Computed values

## gaseous RuOBr2, name: dibromooxoruthenium
PBE0-D3(BJ)//ωB97X-D3(BJ) results
remark: not checked against measurements
VDE of the anion: 3.15 eV

## Ge_Si defect in the topmost plane of the Si-terminated (111) surface of NiSi2
rev-vdW-DF2 results
remark: this method missed its lab check on pure metals
reaction energy ΔE for host + Ge(s) → Ge-substituted host + Si(s): -0.15 eV
impurity segregation energy, E(this site) − E(same site type 4.6 Å deep): -0.58 eV

## hcp-Ru STGB (11-21)[1-100] with Zn solute, A = 0.84 nm² per solute
DFT-r2SCAN results
remark: not checked against measurements; the host has moments that may be an artifact
E(solute at its most stable site on either fracture surface) − E(solute on a substitutional site in bulk Ru): -1.84 eV

## amorphous HfO2 with 6.7 OH per nm², tetrakis(dimethylamido)hafnium adsorbed on a full inhibitor layer of ethanol (bound by EtOH + OH* → C2H5O* + H2O; 5.9 per nm²), less one molecule per cell,, 1.19 nm² cell, gas at 10 Pa
transition-state theory on ωB97M-V//r²SCAN+rVV10 results
remark: not checked against measurements; one patch of a glass that a learned potential made; with estimated vibrations
log10 θ_mol,eq (fractional, non-reactive) at 250 °C: -6.8